First-principles data

formula; symmetry; theory; result
Y₂Ag₃; I4/mmm; SevenNet-0 (machine-learned potential); "G_H 18.96 GPa; Hill-averaged Young's modulus 52.15 GPa; elastic constant C11 84.88 GPa; elastic constant C12 60.34 GPa; elastic constant C13 61.18 GPa; elastic constant C33 91.68 GPa"
MgCdO₂; R3m; LAK; V/N 14 Å^3/atom